Calculated properties

Heusler FeCo₂Ge (Fm-3m, #225)
functional: r2SCAN
remark: doubtful
DOS spin polarization near E_F: 23.80 %

VSe₅, Nb_V center in a sheet, site fraction 1/6
functional: r2SCAN+D3(BJ)
DOS spin polarization near E_F: 15.37 %
net magnetic moment of the simulation cell (spin only): 4.088 μB
maximum local spin moment: 1.308 μB

Co₂Cu₂Ag₃Al (P4mm, #99)
functional: PBEsol
remark: doubtful
DOS spin polarization near E_F: -35.50 %

TaPd₁₄Cu (P4/mmm, #123), Fe_Pd center (site 3 of 5), site fraction 1/28
functional: PBEsol
DOS spin polarization near E_F: -5.28 %
net magnetic moment of the simulation cell (spin only): 4.435 μB
maximum local spin moment: 3.334 μB

Ba2SrV3O9 (P-3m1)
functional: PBEsol
remark: doubtful: the k-mesh, or the interpolation on it, may be too coarse
DOS spin polarization near E_F: 9.34 %
maximum local spin moment: 0.147 μB

MnCo₄Ga₃ (R-3m, #166), Ge_Ga center (14-fold site), site fraction 1/12
functional: OFR2
remark: doubtful: the average over energy may be far from the value at the Fermi level itself, and can even change the other way
DOS spin polarization near E_F: 31.92 %

Cu₂NiSiO₅ (C2/m, #12), neutral Ni_Cu center (4-fold site), supercell of 36 atoms
functional: PBEsol
remark: doubtful: the cells may be in different spin or electronic states, so their differences needn't come from the stated change
DOS spin polarization near E_F: -10.40 %
net magnetic moment of the simulation cell (spin only): 10.91 μB

Mn5Si (P-62m), neutral Si-on-Mn antisite (next to 9 Mn and 3 Si), 36-atom cell
functional: r2SCAN
remark: doubtful
DOS spin polarization near E_F: -4.93 %
maximum local spin moment: 2.590 μB